LAK on r2SCAN geometries gives an O atom (bonded to 1 In and 3 Ga; 2.51 Å from the defect) at an O vacancy (charge +2; the missing O was bonded to 2 In and 2 Ga; nearest metals In at 2.0 Å, Ga at 2.3 Å, Ga at 2.4 Å, In at 2.5 Å and In at 3.5 Å) in amorphous indium-gallium oxide (1:2 In:Ga) (remark: such values missed their lab check; a learned potential made the glass) a nuclear quadrupole coupling constant C_Q of ¹⁷O of -2.10 MHz.
DFT-r2SCAN gives an O atom (bonded to 2 In, 1 Ga and 1 Zn; 2.56 Å from the defect) at an O vacancy holding one H (charge +1; as H on metal; the missing O was bonded to 2 In and 1 Ga; nearest metals Ga at 1.8 Å, In at 2.1 Å, In at 2.6 Å, In at 3.2 Å and In at 3.7 Å) in amorphous InGaZnO_x (In/Ga/Zn molar ratio 3/1/1) (remark: such values missed their lab check; a learned potential made the glass) a nuclear quadrupole coupling constant C_Q of ¹⁷O of 2.35 MHz and an EFG asymmetry parameter η of 0.50.
DFT-r2SCAN predicts that an O atom (bonded to 2 In and 1 Ga; 2.73 Å from the defect) at an O vacancy (charge +2; the missing O was bonded to 4 In; nearest metals In at 2.3 Å, In at 2.4 Å, In at 2.6 Å, In at 2.7 Å and Ga at 3.3 Å) in amorphous InGaZnO_x (In/Ga/Zn molar ratio 3/2/1) (remark: such values missed their lab check; a learned potential made the glass; the structure isn't a minimum in HSE06) has a nuclear quadrupole coupling constant C_Q of ¹⁷O of 5.07 MHz and an EFG asymmetry parameter η of 0.65.
r2SCAN with semicore states predicts that an O atom (bonded to 1 In, 1 Ga and 2 Zn at 1.88 to 2.23 Å) in amorphous InGaZnO_x (In/Ga/Zn molar ratio 5/1/6) (defect-free, quenched sample 5) (remark: such values missed their lab check; a learned potential made the glass) has a nuclear quadrupole coupling constant C_Q of ¹⁷O of 1.78 MHz.
HSE06 on r2SCAN geometries gives an O atom (bonded to 1 In, 2 Ga and 1 Zn; 3.18 Å from the defect) at an O vacancy (charge 0; the missing O was bonded to 3 Ga; nearest metals Ga at 1.4 Å, Ga at 1.7 Å, Ga at 2.0 Å, Ga at 3.3 Å and Ga at 3.7 Å) in amorphous InGaZnO_x (In/Ga/Zn molar ratio 1/4/1) (remark: such values missed their lab check; a learned potential made the glass; includes a lasting rearrangement of the glass) a nuclear quadrupole coupling constant C_Q of ¹⁷O of -2.68 MHz.
LAK on r2SCAN geometries gives an O atom (bonded to 2 In and 1 Ga at 1.86 to 2.07 Å) in amorphous In-Ga oxide (In:Ga = 2:1) (defect-free, quenched sample 3) (remark: such values missed their lab check; a learned potential made the glass) a nuclear quadrupole coupling constant C_Q of ¹⁷O of 4.92 MHz.
DFT-r2SCAN predicts that an O atom (bonded to 2 Ga and 1 Zn; 3.55 Å from the defect) at interstitial H (charge +1; as a hydroxyl; nearest metals Ga at 2.4 Å, Ga at 2.4 Å, Zn at 2.6 Å, Zn at 2.7 Å and In at 2.8 Å) in amorphous InGaZnO_x (In/Ga/Zn molar ratio 1/2/1) (remark: such values missed their lab check; a learned potential made the glass) has a nuclear quadrupole coupling constant C_Q of ¹⁷O of 5.79 MHz and an EFG asymmetry parameter η of 0.29.
LAK on r2SCAN geometries predicts that an O atom (bonded to 1 In and 2 Zn at 1.87 to 2.03 Å) in amorphous In-Zn oxide (In:Zn = 1:1) (defect-free, quenched sample 5) (remark: such values missed their lab check; a learned potential made the glass) has a nuclear quadrupole coupling constant C_Q of ¹⁷O of 4.16 MHz.
DFT-r2SCAN predicts that an O atom (bonded to 3 In and 1 Zn; 2.99 Å from the defect) at an O vacancy holding one H (charge +1; as H on metal; the missing O was bonded to 3 In; nearest metals In at 2.0 Å, In at 2.3 Å, In at 2.4 Å, In at 3.1 Å and In at 3.2 Å) in amorphous indium-zinc oxide (2:1 In:Zn) (remark: such values missed their lab check; a learned potential made the glass; the structure isn't a minimum in HSE06; the sign means little, as η is near 1) has a nuclear quadrupole coupling constant C_Q of ¹⁷O of 3.47 MHz and an EFG asymmetry parameter η of 0.91.
DFT-r2SCAN predicts that an O atom (bonded to 2 Ga and 1 Zn; 3.32 Å from the defect) at interstitial H (charge -1; as a hydroxyl; nearest metals Zn at 2.4 Å, Ga at 2.4 Å, Ga at 2.4 Å, Zn at 2.5 Å and Ga at 2.6 Å) in amorphous gallium-zinc oxide (2:1 Ga:Zn) (remark: such values missed their lab check; a learned potential made the glass; metals trap two of the electrons; includes a lasting rearrangement of the glass) has a nuclear quadrupole coupling constant C_Q of ¹⁷O of 5.87 MHz and an EFG asymmetry parameter η of 0.23.
HSE06 on r2SCAN geometries gives an O atom (bonded to 1 In and 2 Ga; 3.32 Å from the defect) at an O vacancy (charge 0; the missing O was bonded to 1 In and 2 Ga; nearest metals In at 1.5 Å, Ga at 1.8 Å, Ga at 2.5 Å, Ga at 3.0 Å and Ga at 3.6 Å) in amorphous indium-gallium oxide (1:1 In:Ga) (remark: such values missed their lab check; a learned potential made the glass) a nuclear quadrupole coupling constant C_Q of ¹⁷O of 5.14 MHz.
HSE06 on r2SCAN geometries gives an O atom (bonded to 3 In and 1 Zn; to 2 In and 1 Zn without the defect; 3.34 Å from the defect) at an O vacancy holding two H (charge 0; as two H on metals; the missing O was bonded to 1 In and 3 Zn; nearest metals Zn at 1.8 Å, In at 1.8 Å, Zn at 2.2 Å, Zn at 2.7 Å and In at 3.2 Å) in amorphous In-Zn oxide (In:Zn = 1:2) (remark: such values missed their lab check; a learned potential made the glass) a nuclear quadrupole coupling constant C_Q of ¹⁷O of 1.83 MHz.
LAK on r2SCAN geometries gives an O atom (bonded to 3 In and 1 Zn at 1.99 to 2.22 Å) in amorphous indium-zinc oxide (5:1 In:Zn) (defect-free, quenched sample 5) (remark: such values missed their lab check; a learned potential made the glass) a nuclear quadrupole coupling constant C_Q of ¹⁷O of -1.01 MHz.
r2SCAN with semicore states gives an O atom (bonded to 1 Ga and 2 Zn at 1.81 to 1.94 Å) in amorphous Ga-Zn oxide (Ga:Zn = 1:1) (defect-free, quenched sample 8) (remark: such values missed their lab check; a learned potential made the glass; the sign means little, as η is near 1) a nuclear quadrupole coupling constant C_Q of ¹⁷O of 3.71 MHz.
DFT-r2SCAN predicts that an O atom (bonded to 2 Ga and 1 Zn; 3.06 Å from the defect) (the lower in coupling of 2 such) at interstitial H (charge +1; as a hydroxyl; nearest metals Zn at 2.4 Å, Zn at 2.5 Å, Ga at 2.6 Å, Zn at 2.7 Å and Ga at 3.4 Å) in amorphous gallium-zinc oxide (1:2 Ga:Zn) (remark: such values missed their lab check; a learned potential made the glass; includes a lasting rearrangement of the glass) has a nuclear quadrupole coupling constant C_Q of ¹⁷O of 4.19 MHz and an EFG asymmetry parameter η of 0.57.
HSE06 on r2SCAN geometries predicts that an O atom (bonded to 2 In and 2 Zn; 3.76 Å from the defect) at interstitial H (charge +1; as a hydroxyl; nearest metals Zn at 2.4 Å, Zn at 2.5 Å, In at 2.6 Å, In at 2.7 Å and In at 2.7 Å) in amorphous indium-zinc oxide (1:3 In:Zn) (remark: such values missed their lab check; a learned potential made the glass) has a nuclear quadrupole coupling constant C_Q of ¹⁷O of 2.65 MHz.